formula; system; theory; remark; result
O interstitial in an amorphous In-Zn mixed oxide (In:Zn = 1:3 by moles of metal); charge -2, as an oxide ion, with O bonded to Zn at 1.98 Å, Zn at 2.00 Å, Zn at 2.01 Å, Zn at 2.01 Å; r²SCAN; a learned potential made the glass; "highest harmonic wavenumber of the defect with the host atoms frozen 484 1/cm; QTAIM charge of that O atom -1.28 e"
interstitial oxygen in amorphous indium gallium zinc oxide (In:Ga:Zn = 3:2:1); charge -2, as an oxide ion, with O bonded to Ga at 1.80 Å, In at 2.11 Å, In at 2.55 Å; r²SCAN; a learned potential made the glass; "highest harmonic wavenumber of the defect with the host atoms frozen 627 1/cm; QTAIM charge of that O atom -1.26 e"
F_O in amorphous In-Ga-Zn-O (In:Ga:Zn = 3:1:1); charge -1, as a fluoride ion, with two electrons trapped near it, with F bonded to In at 2.12 Å, In at 2.15 Å, In at 2.30 Å; r²SCAN; a learned potential made the glass; "highest harmonic wavenumber of the defect with the host atoms frozen 446 1/cm; QTAIM charge of that F atom -0.81 e"
fluorine incorporated in place of oxygen in an amorphous In-Ga-O network (In-to-Ga ratio of 2 to 1); charge state +1, F⁻ ion bound to one Ga at 1.93 Å and one In at 2.35 Å; r²SCAN; a learned potential made the glass; "highest harmonic wavenumber of the defect with the host atoms frozen 359 1/cm; QTAIM charge of that F atom -0.79 e"